- reduced-density amorphous InGaZnO4 (ρ = 5.24 g cm⁻³), Zn atom (bonded to 4 O; 3.93 Å from the defect) at an O vacancy holding two H (charge +2; as one H on metal and a hydroxyl; the missing O was bonded to 2 Ga and 1 Zn; nearest metals Ga at 1.7 Å, Ga at 1.9 Å, In at 4.0 Å, Ga at 4.0 Å and Zn at 4.2 Å): DFT (r2SCAN) (remark: not checked against measurements; a learned potential made the glass; without the cell's charged background, about 0.2 eV higher per unit of positive charge; with the core hole its sign may differ) initial-state Zn 1s core-level binding energy shift relative to the Zn average in the defect-free film -0.08 eV, initial-state Zn 1s core-level shift (CLS) from the same atom's binding energy in the pristine structure 0.03 eV